In6GaP2Sb5 (R3m)
functional: r²SCAN
formation energy: -0.20 eV per atom

Pt2NiGa intermetallic (#123)
functional: PET-OMat-S (machine-learned potential)
formation energy: -0.43 eV per atom

C26H10N4Se4 (#2)
functional: vdW-DF2
remark: doubtful: it includes the strain energy of another functional's geometry
formation energy: 0.06 eV per atom

hafnium zirconium oxide HfZrO6 (#6)
functional: rev-vdW-DF2
formation energy: -2.65 eV per atom

TaMo6Cr (C2/m), C2/m order
functional: MACE-MPA-0 (machine-learned potential)
formation energy: 0.00 eV per atom

CaSrPBr (#160)
functional: r²SCAN
formation energy: -1.85 eV per atom

RhPtNiGa intermetallic (#216)
functional: PET-OMat-S (machine-learned potential)
formation energy: -0.36 eV per atom

GeGaSbSe (P3m1)
functional: PET-OMat-S+D3(BJ) (machine-learned potential)
formation energy: -0.19 eV per atom

scandium indium tantalum oxide ScInTa2O8 (#3)
functional: vdW-DF
remark: doubtful: it includes the strain energy of another functional's geometry
formation energy: -3.05 eV per atom

yttrium manganese cobalt germanide YMnCoGe2 (#119)
functional: PET-OMat-S (machine-learned potential)
formation energy: -0.55 eV per atom

A15 V3Al
functional: HSE
formation energy: -0.16 eV per atom

KCo2F5 (Imma)
functional: PBE+U
formation energy: -2.47 eV per atom

barium niobium titanium oxide Ba3Nb2TiO9 (#164)
functional: r²SCAN
formation energy: -3.23 eV per atom

Zr3ZnIn2 intermetallic (#123)
functional: r²SCAN
formation energy: -0.40 eV per atom

BaTiF6 (barium hexafluorotitanate) (#166)
functional: SOGGA
remark: doubtful: it includes the strain energy of another functional's geometry
formation energy: -3.64 eV per atom

lanthanum nitride LaN2 (#225)
functional: r2SCAN-L
formation energy: 0.25 eV per atom

Sc4NiPd2Zn intermetallic (#166)
functional: mBEEF
formation energy: -0.74 eV per atom

iridium indium boride Ir3InB (#166)
functional: r²SCAN
formation energy: -0.21 eV per atom

Co3Al2 intermetallic (#123)
functional: GGA-PBEsol
formation energy: -0.46 eV per atom

Hf2MoPb intermetallic (#123)
functional: OFR2
formation energy: -0.12 eV per atom

titanium iron cobalt germanide TiFeCoGe (#216)
functional: GGA-PBEsol
formation energy: -0.54 eV per atom

BaAg2ZrTeS2Se (#1)
functional: GGA-PBEsol
formation energy: -0.99 eV per atom

Ta3Nb2CN4 (#156)
functional: GGA-PBEsol
formation energy: -1.16 eV per atom

AgCu2Ru5 intermetallic (#8)
functional: GGA-PBEsol
formation energy: 0.32 eV per atom

silver fluoride Ag2F3 (#167), started as R-3c
functional: PET-MAD-S 1.6 (machine-learned potential)
formation energy: -1.24 eV per atom

bismuth tantalum selenide BiTaSe4 (#12)
functional: LDA
remark: doubtful: it includes the strain energy of another functional's geometry
formation energy: -0.49 eV per atom

HfTaNbWSi2 (Ama2)
functional: HSE
remark: doubtful: it includes the strain energy of another functional's geometry
formation energy: -0.55 eV per atom

TaW5Cr (Fmm2)
functional: MACE-MPA-0 (machine-learned potential)
formation energy: 0.01 eV per atom

Sr2Hg3ZnGa4 (P-4m2)
functional: AM05
remark: doubtful: it includes the strain energy of another functional's geometry
formation energy: -0.36 eV per atom

barium zirconium nitride BaZrN2 (#166)
functional: r²SCAN
formation energy: -1.35 eV per atom

scandium tin tantalum oxide ScSn2TaO6 (#123)
functional: MACE-MPA-0 (machine-learned potential)
formation energy: -2.39 eV per atom

C8H24Cl2CuN4O8 (#2)
functional: r2SCAN+D3(BJ)
formation energy: -0.23 eV per atom